Simulation summary

Q: What does r2SCAN+rVV10 give for orthorhombic Na2CaCdSb2 [Pmc21]?
A: The bulk elastic modulus is 35 GPa.

Task: estimate the DFT (r2SCAN) result for trigonal LiScS2 [P-3m1].
Answer: bulk elastic modulus 56 GPa

Task: estimate the DFT (r2SCAN) result for orthorhombic NaTaWO6 [Ima2].
Answer: bulk elastic modulus 96 GPa

Q: What does DFT (r2SCAN) give for rhombohedral BaPbF4 [R-3m]?
A: The bulk elastic modulus is 69 GPa.

Task: estimate the DFT (PBE) result for GdScSi2 [Pmmn].
Answer: bulk elastic modulus 90 GPa

Q: What does DFT (r2SCAN) give for cubic Ru2CrGe [Fm-3m]?
A: The bulk elastic modulus is 251 GPa.

Q: What does DFT (r2SCAN) give for cubic K2NaCrF6 [Fm-3m]?
A: The bulk elastic modulus is 52 GPa.

Task: estimate the r2SCAN+rVV10 result for antifluorite dirubidium telluride [Fm-3m].
Answer: bulk elastic modulus 13 GPa